First-principles data

TaFeRh6 (P4/mmm) / SevenNet-l3i5 (machine-learned potential) / stiffness matrix element C44: 100.6 GPa / Hill-averaged Poisson ratio: 0.345 / longitudinal sound velocity v_l (polycrystalline): 5.233 km/s / isotropic aggregate V_S: 2.547 km/s / Θ_D (elastic): 350.1 K
MoMnIr6 (P-6m2) / MACE-MPA-0 (machine-learned potential) (remark: not the ground state) / stiffness matrix element C44: 139.9 GPa / Hill-averaged Poisson ratio: 0.259 / longitudinal sound velocity v_l (polycrystalline): 5.233 km/s / isotropic aggregate V_S: 2.985 km/s / Θ_D (elastic): 407.2 K
Hf3RhCo2Al3 (P-62m) / MACE-MPA-0 (machine-learned potential) / stiffness matrix element C44: 93.21 GPa / Hill-averaged Poisson ratio: 0.349 / longitudinal sound velocity v_l (polycrystalline): 4.866 km/s / isotropic aggregate V_S: 2.344 km/s / Θ_D (elastic): 311.1 K
Sc4FeCo3 (P4/mmm) / SevenNet-l3i5 (machine-learned potential) / stiffness matrix element C44: 15.48 GPa / Hill-averaged Poisson ratio: 0.399 / longitudinal sound velocity v_l (polycrystalline): 5.144 km/s / isotropic aggregate V_S: 2.113 km/s / Θ_D (elastic): 288.1 K
LaAg4Al2 (I4/mmm) / MACE-MPA-0 (machine-learned potential) / stiffness matrix element C44: 22.48 GPa / Hill-averaged Poisson ratio: 0.360 / longitudinal sound velocity v_l (polycrystalline): 3.851 km/s / isotropic aggregate V_S: 1.798 km/s / Θ_D (elastic): 223.3 K
Mg4Sn2STe5 (P3m1) / MACE-MPA-0 (machine-learned potential) / stiffness matrix element C44: 26.19 GPa / Hill-averaged Poisson ratio: 0.274 / longitudinal sound velocity v_l (polycrystalline): 3.778 km/s / isotropic aggregate V_S: 2.109 km/s / Θ_D (elastic): 231.7 K
Na2LaReN4 (I-4) / PET-OMat-S (machine-learned potential) / stiffness matrix element C44: 28.33 GPa / Hill-averaged Poisson ratio: 0.323 / longitudinal sound velocity v_l (polycrystalline): 4.075 km/s / isotropic aggregate V_S: 2.085 km/s / Θ_D (elastic): 265.8 K
PoCl2 (P4/mmm), started as Pmmm / HISS / stiffness matrix element C44: -26.99 GPa / ΔE relative to P4/mmm: -1.18 meV atom⁻¹